formula & space group & case & functional & remark & result \\
\hline
Rb$_2$SrZn$_2$S$_4$ & C2/m & on the lattice of Rb2CaZn2S4 & PBEsol & - & mean distance to the closest neighbouring atom 2.575 Å; average nearest-neighbor distance at the 10-coordinate Sr site 3.081 Å \\
Co2Ge & Pnma & +1.6% uniaxial strain along [010], other dimensions held & PBEsol & - & mean distance to the closest neighbouring atom 2.358 Å; shortest bond length from Ge to its first coordination sphere 2.339 Å; d$_{max}$ from Ge to its first coordination shell 2.626 Å \\
Ca$_5$Au$_2$ & C2/c & -3.6% uniaxial strain along [010], other dimensions held & r²SCAN & - & mean distance to the closest neighbouring atom 2.993 Å; shortest bond length from Au to its first coordination sphere 2.965 Å; d$_{max}$ from Au to its first coordination shell 3.620 Å \\
InTaNi2 & P4/mmm & on the lattice of AlTaNi2 & r²SCAN & - & mean distance to the closest neighbouring atom 2.570 Å; average nearest-neighbor distance at the 8-coordinate In site 2.569 Å \\
Ti$_3$Mo$_4$ & I4/mmm & +1.6% biaxial strain in the (001) plane, other dimensions held & r²SCAN & - & mean distance to the closest neighbouring atom 2.730 Å; shortest bond length from Ti to its first coordination sphere 2.750 Å; d$_{max}$ from Ti to its first coordination shell 3.464 Å \\
Ru$_3$AgCo$_3$ & R3m & on the lattice of Ru3CuCo3 & PBEsol & - & mean distance to the closest neighbouring atom 2.461 Å; average nearest-neighbor distance at the 12-coordinate Ag site 2.681 Å \\
HgFe & P4/mmm & on the lattice of PtFe & PBEsol & - & mean distance to the closest neighbouring atom 2.642 Å; average nearest-neighbor distance at the 12-coordinate Hg site 2.661 Å \\
Mn$_2$IrCo$_2$PdGa$_2$ & P$\bar{4}$m2 & +2.4% biaxial strain in the (001) plane, other dimensions held & r²SCAN & - & mean distance to the closest neighbouring atom 2.607 Å; shortest bond length from Pd to its first coordination sphere 2.621 Å; d$_{max}$ from Pd to its first coordination shell 2.625 Å \\
FePd$_3$ & Pmmn & spins 90° spiral & PBEsol & - & mean distance to the closest neighbouring atom 2.685 Å \\
FeRhNi$_4$ & Amm2 & +2% biaxial strain in the (001) plane, other dimensions held & PBEsol & - & mean distance to the closest neighbouring atom 2.505 Å; shortest bond length from Fe to its first coordination sphere 2.501 Å; d$_{max}$ from Fe to its first coordination shell 2.585 Å \\
calcite-type iron(III) borate & - & +2% uniaxial strain along [0001], other dimensions held & r²SCAN & - & mean distance to the closest neighbouring atom 1.513 Å; shortest bond length from Fe to its first coordination sphere 2.039 Å; d$_{max}$ from Fe to its first coordination shell 2.039 Å \\
ordered In$_{0.25}$Al$_{0.75}$P$_{0.75}$As$_{0.25}$ & P3m1 & on the lattice of GaAl3P3As & HSE06 & - & mean distance to the closest neighbouring atom 2.358 Å; average nearest-neighbor distance at the 4-coordinate In site 2.461 Å \\
Au$_3$Ga$_3$Se$_4$Te$_2$ & - & sheet, on the lattice of In3Ga3Se4Te2 & r²SCAN & - & mean distance to the closest neighbouring atom 2.479 Å; geometric thickness (center to center of the outermost atoms) 6.275 Å; average nearest-neighbor distance at the 4-coordinate Au site 2.782 Å \\
ordered In$_{0.5}$Al$_{0.25}$Ga$_{0.25}$S & P1 & on the lattice of In2AlGaSe4 & PBEsol & - & mean distance to the closest neighbouring atom 2.452 Å; average nearest-neighbor distance at the 2-coordinate S site 2.314 Å \\
BaGeO$_3$ (barium metagermanate) & R$\bar{3}$m & on the lattice of BaSiO3 & HSE06 & - & mean distance to the closest neighbouring atom 2.028 Å; average nearest-neighbor distance at the 6-coordinate Ge site 1.869 Å \\
Y4Ir7Pb6 & Im-3m & on the lattice of Y4Ir7Ge6 & r²SCAN & - & mean distance to the closest neighbouring atom 2.684 Å; average nearest-neighbor distance at the 5-coordinate Pb site 2.626 Å \\
VMoP2 & P63/mmc & on the lattice of MnMoP2 & r²SCAN & - & mean distance to the closest neighbouring atom 2.394 Å; average nearest-neighbor distance at the 6-coordinate V site 2.379 Å \\
MgSc$_2$S$_4$ (magnesium scandium sulfide) & R$\bar{3}$m & +1.8% shear strain between [11-20] and [1-100] & r2SCAN+D3(BJ) & - & mean distance to the closest neighbouring atom 2.418 Å; shortest bond length from S to its first coordination sphere 2.341 Å; d$_{max}$ from S to its first coordination shell 2.471 Å \\
HfZrPt2Pd4 & P4/mmm & +1.6% biaxial strain in the (110) plane, other dimensions held & r²SCAN & - & mean distance to the closest neighbouring atom 2.829 Å; shortest bond length from Pt to its first coordination sphere 2.835 Å; d$_{max}$ from Pt to its first coordination shell 2.879 Å \\
thortveitite-type scandium digermanate & C2/m & at 12 GPa & HSE06 & doubtful: two programs disagree under PBEsol & mean distance to the closest neighbouring atom 1.776 Å \\
tetradymite-type Sb$_2$SeTe$_2$ & - & +5.4% shear strain between [1-100] and [0001] & HSE06+D3 & - & mean distance to the closest neighbouring atom 2.961 Å; shortest bond length from Se to its first coordination sphere 2.986 Å; d$_{max}$ from Se to its first coordination shell 2.991 Å \\
Ca$_4$Sn$_2$S$_3$O$_5$ & Pm & +1% biaxial strain in the (001) plane, other dimensions held & HSE06 & - & mean distance to the closest neighbouring atom 2.272 Å; shortest bond length from Ca to its first coordination sphere 2.267 Å; d$_{max}$ from Ca to its first coordination shell 2.813 Å \\
litharge (plumbous oxide) & - & +2% uniaxial strain along [100], other dimensions held & r2SCAN+rVV10 & - & mean distance to the closest neighbouring atom 2.319 Å; shortest bond length from Pb to its first coordination sphere 2.319 Å; d$_{max}$ from Pb to its first coordination shell 2.332 Å \\
Ag$_2$CdSiTe$_4$ & I$\bar{4}$ & on the lattice of Ag2ZnSiTe4 & HSE06 & - & mean distance to the closest neighbouring atom 2.600 Å; average nearest-neighbor distance at the 4-coordinate Cd site 2.781 Å \\
Co$_6$PtNi & C2/m & +2.4% uniaxial strain along [100], other dimensions held & PBEsol & - & mean distance to the closest neighbouring atom 2.442 Å; shortest bond length from Ni to its first coordination sphere 2.445 Å; d$_{max}$ from Ni to its first coordination shell 2.556 Å \\
ScHf$_4$Fe$_5$ & P4/mmm & on the lattice of ScTa4Fe5 & PBEsol & - & mean distance to the closest neighbouring atom 2.606 Å; average nearest-neighbor distance at the 8-coordinate Hf site 2.622 Å \\
Al$_5$N$_2$P$_2$As & I$\bar{4}$m2 & on the lattice of Al5N2P2Sb & r²SCAN & - & mean distance to the closest neighbouring atom 2.169 Å; average nearest-neighbor distance at the 4-coordinate As site 2.404 Å \\
La$_2$ScNi$_9$ & R$\bar{3}$m & on the lattice of La2YNi9 & r²SCAN & - & mean distance to the closest neighbouring atom 2.537 Å; average nearest-neighbor distance at the 20-coordinate Sc site 3.082 Å \\
ordered Zr$_{0.5}$Ti$_{0.5}$SeHBr & R3m & -2.25% biaxial strain in the (0001) plane, other dimensions held & HSE06+D3 & - & mean distance to the closest neighbouring atom 2.303 Å; shortest bond length from Se to its first coordination sphere 2.561 Å; d$_{max}$ from Se to its first coordination shell 2.694 Å \\
Zr$_2$Te & Cmcm & +3% biaxial strain in the (010) plane, other dimensions held & r²SCAN & - & mean distance to the closest neighbouring atom 3.053 Å; shortest bond length from Zr to its first coordination sphere 3.026 Å; d$_{max}$ from Zr to its first coordination shell 3.285 Å \\
PdSiTe & Pca2$_1$ & +3% biaxial strain in the (100) plane, other dimensions held & r²SCAN & - & mean distance to the closest neighbouring atom 2.517 Å; shortest bond length from Te to its first coordination sphere 2.635 Å; d$_{max}$ from Te to its first coordination shell 2.945 Å \\
V$_7$Cr$_6$ & R$\bar{3}$m & +4.5% biaxial strain in the (0001) plane, other dimensions held & r²SCAN & - & mean distance to the closest neighbouring atom 2.482 Å; shortest bond length from V to its first coordination sphere 2.339 Å; d$_{max}$ from V to its first coordination shell 3.082 Å \\